MgFeRh₂ [P4/mmm] by r²SCAN+SOC -> Fe orbital moment for magnetization along the c axis 0.061 Bohr magnetons, Rh orbital moment for magnetization along the c axis 0.045 Bohr magnetons, μ_orb of Fe (spins ∥ a) 0.052 Bohr magnetons, μ_orb of Rh (spins ∥ a) 0.043 Bohr magnetons